Calculated properties

With PBEsol, we obtain for a neutral Sc antisite on the Nb site in wolframite-type ScNbO4 (P2/c, no. 13) (24-site supercell, all Δμ = 0 relative to the elemental phases) a defect formation energy of 3.52 eV.
Calculations on a neutral Si monovacancy (site 3 of 4) in ordered Zr0.5Ti0.5Si2 (Amm2, no. 38) (54-site supercell, all Δμ = 0 relative to the elemental phases) with PET-OMat-S (machine-learned potential) yield a defect formation energy of 1.41 eV.
With PET-OMAD-S (machine-learned potential), we obtain for a neutral Sb monovacancy (site 2 of 2) in In3AsSb2 (P3m1, no. 156) (24-site supercell, all Δμ = 0 relative to the elemental phases) a defect formation energy of 2.06 eV.
Calculations on a neutral Cd monovacancy in CdHgZnSe3 (Imm2, no. 44) (30-site supercell, all Δμ = 0 relative to the elemental phases) with PET-OMat-S+D3(BJ) (machine-learned potential) yield a defect formation energy of 2.74 eV.
With PET-MAD-S 1.6 (machine-learned potential), we obtain for a neutral Zn monovacancy (site 5 of 5) in MgZn5S3Te3 (Pm, no. 6) (24-site supercell, all Δμ = 0 relative to the elemental phases) a defect formation energy of 2.52 eV.
With MS2, we obtain for a neutral Si monovacancy in Ni2Si (Pnma, no. 62) (24-atom supercell, Ni-rich conditions) (remark: doubtful: it includes the strain energy of another functional's geometry) a defect formation energy of 0.97 eV.
Calculations on a neutral Te monovacancy (site 2 of 3) in a sheet of ordered Sb2Se0.5Te2.5 (20-site supercell, all Δμ = 0 relative to the elemental phases) with PBE+SOC (remark: doubtful: it includes the strain energy of another functional's geometry) yield a defect formation energy of 1.12 eV.
Calculations on a neutral Sb monovacancy (4-fold site) in LaPd2Sb2 (P4/nmm, no. 129) (30-site supercell, all Δμ = 0 relative to the elemental phases) with r2SCAN yield a defect formation energy of 1.10 eV.
Calculations on a neutral H interstitial in cubic GaP (32-atom supercell, Ga-rich conditions) with SevenNet-l3i5 (machine-learned potential) yield a defect formation energy of 0.69 eV.
Calculations on a neutral Sc monovacancy in half-Heusler ScPdSb (F-43m, no. 216) (24-site supercell, all Δμ = 0 relative to the elemental phases) with PBEsol (remark: doubtful) yield a defect formation energy of 3.75 eV.
Calculations on a neutral Ru-on-Ni antisite in RuNiGe4 (R-3m) (24-atom cell, from the pure elements) with MACE-MPA-0 (machine-learned potential) yield a defect formation energy of 0.27 eV.
Calculations on a neutral Nb monovacancy in NbVC2 (R-3m, no. 166) (28-site supercell, all Δμ = 0 relative to the elemental phases) with PBE (remark: doubtful: it includes the strain energy of another functional's geometry) yield a defect formation energy of 4.17 eV.